Crystal & System & Method & Remark & Energy difference ΔE with respect to the polar phase [meV per 5-atom cell] \\
\hline
an α-In2Se3-type monolayer of AlInS2Se (S-Al-Se-In-S from the bottom) & the polar form is the one with its fourfold metal below, in a form with sixfold metals and the middle anion off-centre, on its own relaxed lattice & DFT (LDA) & not checked against measurements & -119.25 \\